HfO₂ [Pca2₁, #29], Lu_Hf, net spin 1 μB at charge 0 and 0 μB at charge -1 | hybrid DFT (HSE06) (remark: the same atoms are lower as another defect; such energies were too low in their lab check) | vertical emission energy if radiative (electron capture at charge 0): 4.14 eV | vertical photoionization energy (hole release from charge 0): 1.95 eV